- glassy TiSi₂O₆, one Xe atom, at one cell's bottleneck, in a ring of 3 Ti, 6 Si and 9 O atoms, centred 1.66 Å from the nearest atom of the undisturbed glass, closest contact Xe to Ti 2.81 Å: r2SCAN on r2SCAN+rVV10 geometries (remark: not checked against measurements; a learned potential made the glass) energy barrier for permeation from the gas phase to the highest saddle point on the most favourable path through the glass 2.63 eV, diffusion energy barrier ΔE_diff (top of the easiest pathway through the glass, with the lowest-energy site as zero) 2.51 eV
- glassy GeSe, one N2 molecule, at one cell's bottleneck, in a ring of 11 Ge and 5 Se atoms, centred 1.8 Å from the nearest atom of the undisturbed glass, closest contact N to Se 2.88 Å: r2SCAN on r2SCAN+rVV10 geometries (remark: not checked against measurements; a learned potential made the glass; the top is approximate, as no saddle converged) energy barrier for permeation from the gas phase to the highest saddle point on the most favourable path through the glass 1.61 eV, diffusion energy barrier ΔE_diff (top of the easiest pathway through the glass, with the lowest-energy site as zero) 1.11 eV